Computed values

When the Ba-Pd-Au-Ga compound Ba2PdAu3Ga4 [P-4m2, No. 115] is calculated with r2SCAN+SOC, the density of states within about 0.4 eV of the Fermi energy is 0.486 states/eV per atom.
We ran r2SCAN+rVV10 on the Ta-Mo compound Ta3Mo2 [I4/mmm, No. 139] and found that its density of states within about 0.4 eV of the Fermi energy is 0.844 states/eV per atom.